{"formula": "triclinic Mg2CdZnTe4", "sg": "#1", "case": "neutral Mg_Zn center (site 2 of 2), 32-atom cell, from the pure elements", "xc": "DFT-PBE", "E_f [eV]": -0.92}